Simulation summary

## F-terminated α-Al$_{2}$O$_{3}$(0001) (10.2 F/nm²), ligand transfer F* + AlCl(CH3)2 → CH3* + AlFCl(CH3), which hands CH3 to a top Al atom (originally bonded to 2 O and 2 F), 1.37 nm² cell
rev-vdW-DF2//r2SCAN+rVV10 results
remark: r2SCAN+rVV10 missed its lab check on barriers; a higher saddle may lie on the way; the starting site has a lower form
barrier height measured from the adsorbed state: 0.67 eV
relative energy of the transition state, with the separated reactants as zero: -0.77 eV
backward barrier from the adsorbed product state: 0.42 eV
largest cumulative energy rise from any state to a later one on the reaction and desorption pathway: 1.12 eV